[DFT (r2SCAN)] Sr2LaPt4Ga3 (P-4m2): volume = 22.1 Å³ per atom
[DFT (r2SCAN)] Mg3NiIn3Ge2 (P-62m): volume = 19.7 Å³ per atom
[DFT (r2SCAN)] LaMg2Ru (Cmcm, orthorhombic): volume = 23.3 Å³ per atom
[r2SCAN+rVV10] Ba4GaN (C2/m, monoclinic): volume = 37.2 Å³ per atom
[r2SCAN+U] RaMn(AsO4)2 (C2/m, monoclinic): volume = 14.4 Å³ per atom
[r2SCAN+rVV10] Rb4LiPa3S8 (R-3m, rhombohedral): volume = 27.3 Å³ per atom
[r2SCAN+U] Mn3Fe2O8 (Pmn21, orthorhombic): volume = 10.4 Å³ per atom
[r2SCAN+U] Sr4CrNb3O12 (Im-3m): volume = 12.8 Å³ per atom
[r2SCAN+rVV10] Rb2RuCl2F4 (C2/m, monoclinic): volume = 20.3 Å³ per atom
[DFT (r2SCAN)] LaSc4Al5 (P4/mmm): volume = 20.7 Å³ per atom
[r2SCAN+rVV10] Cs2PdTeS (Imm2, orthorhombic): volume = 33.2 Å³ per atom
[DFT (r2SCAN)] Ba3Pt2Au3 (Cmcm, orthorhombic): volume = 28.9 Å³ per atom